Task: estimate the DD-r2SCAN result for a vacancy of As next to a vacancy of B in cubic BAs in F-43m (in its lowest form at each charge) (remark: not checked against measurements).
Answer: relaxation volume of the defect with charge +1, electron chemical potential at the VBM 1.2 Å^3, relaxation volume (charge state +1, electron reservoir at the CBM) 0.2 Å^3, ∂E^f/∂ε_biax, (001) plane, tensile ε > 0, q = +1, EF = VBM -17 meV/%, minimum ∂E_form/∂ε over orientations, uniaxial tension along [110] with lateral relaxation, charge state +1, Fermi level at Ev -22 meV/% and maximum strain derivative of the defect formation energy over orientations, uniaxial tension along [110], charge state +1, Fermi level at the VBM 5 meV/%

Q: What does HSE06 give for interstitial F in amorphous In-Ga-Zn oxide (In:Ga:Zn = 1:2:1) (at a site where it rests at charge -1 as a fluoride ion, with F bonded to Ga at 1.90 Å, Ga at 2.10 Å, Fermi level at the conduction band minimum, against ½F2) (remark: a learned potential made the glass; not checked against measurements; one site in one model; includes a lasting rearrangement of the glass)?
A: The charged-state formation energy (q = -1) is -3.38 eV.

Q: What does r2SCAN on HSE06 geometries give for a vacancy of C in 4H-SiC in P63mc (4H polytype, charge +1, spin 1/2, on the quasi-cubic site of C, about Cs symmetry, nucleus: Si with 3 C at 1.86 to 1.90 Å, 3.24 Å from the atom with the most spin, mean of 2 alike)?
A: The local spin population from Voronoi analysis is 0.147 electrons.

Task: estimate the rev-vdW-DF2 result for *CHCHCHCHCH + *O → *CHCHCHCHC + *OH on Rh(111) (remark: not checked against measurements).
Answer: energy of reaction with all species adsorbed separately 0.04 eV

Task: estimate the r2SCAN+rVV10 result for wurtzite AlN with Gd on 8.33% of the cation sites ((0001) film at 0% biaxial strain, one quasi-random Al44Gd4N48 cell, uniform polarization reversal through the layered hexagonal structure) (remark: not checked against measurements).
Answer: polarization switching barrier 424.7 meV per formula unit and E_reversed − E_initial (dopants fixed in place) 0.8 meV per formula unit

Q: What does ωB97X-D3(BJ) give for the transition state of the gas-phase reaction Ru(C2H5)Cp(CO)2 + SiH3OH → Ru(OSiH3)Cp(CO)2 + C2H6 (singlet path; second reactant: a molecular model of a lone silanol, in its smallest model; surface modeled: silica)?
A: The forming H–C bond length is 1.48 angstrom and the Mayer bond order of the incipient H···C bond is 0.38.

Task: estimate the harmonic transition-state theory on rev-vdW-DF2 result for CH3CH(CH3)NC(CH3)O* → CH3C(CH3)NC(CH3)O* + H* on Cu(111) (remark: this method missed its lab check on barriers).
Answer: log10 of the forward rate coefficient in s⁻¹ at 200 °C 1.2, log10 of the forward rate coefficient in s⁻¹ at 300 °C 3.3, log10 of the forward rate coefficient in s⁻¹ at 400 °C 4.8 and log10 of the reverse rate constant in s⁻¹ at 300 °C, per site at unit coverages 10.1

Q: What does rev-vdW-DF2 give for SiOC(CH3)(CHC(CH3)(O)) adsorbed on Si-terminated MnP-type RhSi(011) (axes b < a < c)?
A: The nearest-neighbour O_ads–Si_surf distance is 1.69 angstrom, the nearest-neighbour C_ads–Si_surf distance is 1.97 angstrom, the nearest-neighbour Si_ads–Rh_surf distance is 2.29 angstrom, the nearest-neighbor distance from adsorbate Si to surface Si is 2.90 angstrom, the maximum C-C bond length within the adsorbate is 1.52 angstrom and the largest C-O bond length inside the adsorbate is 1.48 angstrom.